DFT results

[r2SCAN] Fe₂Pd(210) surface in Fd3̄m, no. 227: surface energy = 2.08 J/m²
[r2SCAN] ullmannite-type IrSbS(211) surface (remark: may be polar): surface energy = 1.57 J/m²
[r2SCAN] Zn3Ti2O7 in Cmc21, (100) surface: surface energy = 1.11 J/m²
[r2SCAN] Pm₃Nb₂N₆(001) surface in I4/mmm, no. 139: surface energy = 1.35 J/m²
[r2SCAN] strontium orthogermanate(202̄1) surface in P3̄m1, no. 164: surface energy = 0.88 J/m²
[r2SCAN] Zr₂GeTe(0001) surface in P6₃/mmc, no. 194: surface energy = 1.16 J/m²
[r2SCAN] HoWC₂(103) surface in Pnma, no. 62: surface energy = 2.07 J/m²
[r2SCAN+rVV10] Ca2HgCdS4 in I-42m, (001) surface: surface energy = 0.67 J/m²
[r2SCAN] Li₃ScBi₂(011̄2) surface in P3̄m1, no. 164: surface energy = 0.52 J/m²
[r2SCAN+rVV10] ordered AgInTe₁.₅S₀.₅(111̄) surface in C2, no. 5: surface energy = 0.41 J/m²
[r2SCAN] sodium niobium oxide(011̄2) surface in R3c, no. 161: surface energy = 0.88 J/m²
[r2SCAN] V₃Ga₂N(221) surface in P4₁32, no. 213: surface energy = 1.92 J/m²
[r2SCAN+rVV10] Cu3SbSe4 in I-42m, (102) surface: surface energy = 0.43 J/m²
[r2SCAN] Dy2Mn12P7 in P-6, (21-30) surface: surface energy = 1.59 J/m²
[r2SCAN] Sc₂InO(101̄2) surface in P6₃/mmc, no. 194: surface energy = 1.22 J/m²
[r2SCAN+rVV10] Ag2ZnSiO4 in Pc, (100) surface (remark: may be polar): surface energy = 1.03 J/m²
[r2SCAN+D4] AcSiSe₃(011) surface in P2₁/c, no. 14: surface energy = 0.51 J/m²
[r2SCAN+rVV10] NbW₅(001) surface in Cmmm, no. 65: surface energy = 3.69 J/m²
[r2SCAN] CaSnGeO₅(110) surface in P1̄, no. 2: surface energy = 0.86 J/m²
[r2SCAN+rVV10] AgGa3As2Te2 in P-4m2, (114) surface: surface energy = 0.55 J/m²
[r2SCAN] Fe₅Co₄Ge(101) surface in C2/m, no. 12: surface energy = 2.39 J/m²
[r2SCAN+rVV10] Er₂FeGe₄(001) surface in Amm2, no. 38: surface energy = 1.40 J/m²
[r2SCAN] NaSc₃Se₄(011̄8) surface in R3̄m, no. 166: surface energy = 0.43 J/m²
[r2SCAN] Ba₂La₂O₅(001) surface in P2₁/c, no. 14 (remark: may be polar): surface energy = 1.04 J/m²
[r2SCAN+rVV10] CsTeSe3 in P21/c, (001) surface: surface energy = 0.27 J/m²
[r2SCAN+rVV10] PaCl5 in C2/c, (110) surface: surface energy = 0.08 J/m²
[r2SCAN+rVV10] Zn5In2Te8 in C2, (150) surface: surface energy = 0.50 J/m²
[r2SCAN] Na₂Mg₃Mo₄O₁₆(101) surface in P1, no. 1: surface energy = 0.41 J/m²
[r2SCAN] ordered Zr₀.₂₅Ti₀.₇₅C(010) surface in Cmmm, no. 65: surface energy = 1.73 J/m²
[r2SCAN] Ti2SnO6 in Pnnm, (210) surface: surface energy = 1.16 J/m²
[r2SCAN] AlTi₂O₅(100) surface in Cmcm, no. 63: surface energy = 1.08 J/m²
[r2SCAN+rVV10] Ga4GeSb2Te in I-42m, (101) surface: surface energy = 0.77 J/m²